Within hybrid DFT (HSE06), In<sub>2</sub>Ni in I4/mcm (at the lattice parameters of IrIn<sub>2</sub>) is found to have a lowest optical phonon frequency at Γ (imaginary shown as negative) of 35.03 cm^-1.